Formula & Symmetry & Case & Functional & Remark & Result \\
\hline
tetragonal Ca2 O4 W1 & I4/mmm & - & r2SCAN & - & volume 13.1 Å³ per atom \\
Ag2ZnSiS4 & I-4 & - & PBEsol & without LO-TO splitting & highest zone-center phonon 486 cm⁻¹ \\
In1 Sb1 Sn1 Te4 & - & two-dimensional crystal & GW (G₀W₀@PBE) & - & calculated band gap 0.64 eV \\
trigonal Ca1 Sn2 Te3 & P-3m1 & +1% (0001) biaxial strain & GLLB-SC & - & hole mass (harmonic mean over directions) 0.176 m_e \\
cubic Ag1 Bi1 Sr2 & Pm-3m & - & MGGAC & - & calculated band gap 0.00 eV \\
tetragonal Ba6 Cu1 Mg1 & I4/mmm & - & PET-OMat-S (machine-learned potential) & - & elastic constant C44 7.61 GPa; Poisson's ratio (Hill average) 0.230; longitudinal speed of sound in a polycrystal 2.300 km/s; transverse speed of sound in a polycrystal 1.363 km/s; elastic Debye temperature 122.0 K \\
orthorhombic Ge2 Mg1 O5 & Cmcm & - & MACE-MPA-0 (machine-learned potential) & - & volume 11.1 Å³ per atom \\
orthorhombic O15 Sr1 V10 & Cmce & - & PBEsol+SOC & - & largest spin moment on one atom 1.539 μB; largest orbital moment on one atom, in size 0.042 μB \\
monoclinic ordered Cd0.25Zn0.75S0.25Se0.75 & Cm & - & Stillinger-Weber (force field) & - & volume 23.2 Å³ per atom \\
Fe2IrB3 & R32 & - & HSE06 & without LO-TO splitting & highest zone-center phonon 685 cm⁻¹ \\
monoclinic Ti4 W1 & C2/m & - & r2SCAN & - & density 7.427 g/cm³; mean distance to the nearest neighbour 2.658 Å; lattice constant a 13.32 Å; lattice constant b 4.517 Å; lattice constant c 2.842 Å; β of the conventional cell 101.1 ° \\
monoclinic ordered Rb1.5K0.5CuSb & Pm & - & PET-MAD-S 1.6+D3(BJ) (machine-learned potential) & doubtful: it relaxed to a cell whose proportions differ from the given one's by over 8% & lowest optical phonon at the zone centre (negative if imaginary) 31.78 cm⁻¹ \\
hexagonal Co3 V1 & P6_3/mmc & -1% (10-10) biaxial strain & r2SCAN & - & density of states within about 0.4 eV of the Fermi level 0.799 states/eV per atom; energy relative to the unstrained cell 3.813 meV/atom; mean in-plane stress, positive in tension -5.974 GPa \\
cubic methane & I-43m & external pressure of 0.5 GPa & r²SCANh & - & calculated band gap 9.39 eV \\
Ta3B2 & P4/mbm & - & AM05 & doubtful: it includes the strain energy of another functional's geometry & formation energy -0.77 eV per atom \\
monoclinic Ag2 Se3 Sn1 Te1 Zn1 & Cm & - & MACE-MPA-0+D3(BJ) (machine-learned potential) & - & formation energy -0.27 eV per atom \\
monoclinic Au1 Hg1 Ni10 & C2/m & - & r2SCAN & - & magnetic moment 0.55 μB per atom \\
tetragonal C1 Cl6 Se1 Sr6 & P4/mmm & - & WC & - & calculated band gap 0.00 eV \\
Ag2CdSiSe2Te2 & Pm & - & HSE06 & - & calculated band gap 1.10 eV \\
tetragonal O5 Sc2 Sr2 & P4/mmm & -1% axial strain in the [100] direction & HSE06 & - & calculated band gap 3.50 eV \\
tetragonal Rh1 W5 & P4/mmm & - & SevenNet-0 (machine-learned potential) & - & elastic constant C44 50.43 GPa; Poisson's ratio (Hill average) 0.441; longitudinal speed of sound in a polycrystal 4.704 km/s; transverse speed of sound in a polycrystal 1.528 km/s; elastic Debye temperature 205.8 K \\
trigonal ordered SnS0.2SeTe0.8 & P3m1 & +1% (0001) biaxial strain & r²SCAN+D3(BJ) & - & strain normal to the (0001) plane -1.131 % \\
monoclinic C7H5P & Pc & +1% axial strain in the [010] direction & rVV10 & - & electron effective mass 2.10 electron masses \\
monoclinic Mo1 Pt1 Te4 & C2/m & - & rev-vdW-DF2 & - & formation energy -0.13 eV per atom \\